Calculated properties

RPBE-D3//r2SCAN+rVV10 gives clean beta-phase Si₃N₄(0001) substrate after AsH₃ adsorption (coverage 0.67 per nm², reacted: split into AsH (on N and Si), H (on Si) and H (on N), 2 As-H bonds opened) (remark: not checked against measurements; the surface is metastable, as it has a lower form; other products may be lower) a reactive chemisorption energy, gas-phase reference (negative = exothermic) of -3.30 eV.
RPBE-D3//r2SCAN+rVV10 predicts that ClF₃ on the chlorinated monoclinic HfO₂(-111) slab, terminal Cl at 2.3 nm⁻² and bridging Cl at 6.9 nm⁻² (coverage 0.76 per nm², reacted: split into F2Cl2 (with Cl from the surface, on Hf) and F (on Hf), 1 Cl-F bond opened) (remark: not checked against measurements; other products may be lower) has a reactive chemisorption energy, gas-phase reference (negative = exothermic) of -0.98 eV.